Simulation summary

formula	symmetry	case	functional	remark	κ_lat(200 K) [W/m·K]	κ_lat(400 K) [W/m·K]	κ_lat(600 K) [W/m·K]
diamond cubic Si	Fd-3m	Se on Si's site, charge +2, no free-carrier scattering, 1e20 defects/cm³	r2SCAN + T-matrix and Boltzmann transport	this method missed its lab check on dopants that give free carriers	132	67.7	46.7
alpha-gallium mononitride	-	Co-on-Ga substitution, charge state -1, 3 unpaired electrons, free-carrier scattering neglected, defect concentration 1 × 10²⁰ cm⁻³, directionally averaged	PBEsol (partly with r2SCAN force constants) + T-matrix and Boltzmann transport	the same calculation in r2SCAN missed its lab check on dopants that give free carriers; the defect's scattering is probably a little low; leaves out scattering by the defect's spin or reorientation	270	125	82.3
bixbyite diindium trioxide	#206	Ga-on-In substitution, S6 site of the In sublattice, net charge +2, 1x10^20 defects per cm^3, ignoring scattering by free electrons and holes	r2SCAN + T-matrix and Boltzmann transport	this method missed its lab check on dopants that give free carriers; the defect's scattering is probably a little low; rough, as an atom is too loosely held to be harmonic	13.2	7.23	5.23
carbon	#227	O substitutional, defects of charge -2 at 1 × 10²⁰ cm⁻³, no scattering by free electrons or holes	r2SCAN + T-matrix and Boltzmann transport	this method missed its lab check on dopants that give free carriers	1360	513	418
wurtzite ZnO	P63mc	Ca on Zn's site, neutral, 1e20 defects/cm³, averaged over directions	r2SCAN + T-matrix and Boltzmann transport	this method missed its lab check	57.6	27.6	17.5
MgO	Fm-3m	In on Mg's site, charge +1, no free-carrier scattering, 1e20 defects/cm³	r2SCAN + T-matrix and Boltzmann transport	this method missed its lab check on dopants that give free carriers; the defect's scattering is probably a little low	57.6	31.0	20.6
4H-SiC	P63mc	interstitial F, 4H polytype, charge -1, no free-carrier scattering, 1e20 defects/cm³, averaged over directions	r2SCAN + T-matrix and Boltzmann transport	this method missed its lab check on dopants that give free carriers; the defect's scattering is probably a little low	548	203	128
cubic boron monoarsenide	-	Fe-on-B substitution, neutral charge state, 1 unpaired electron, defect concentration 1 × 10²⁰ cm⁻³	PBEsol (partly with r2SCAN force constants) + T-matrix and Boltzmann transport	the same calculation in r2SCAN missed its lab check; leaves out scattering by the defect's spin or reorientation; rough, as its spin state depends on the k-points	89.8	76.7	66.5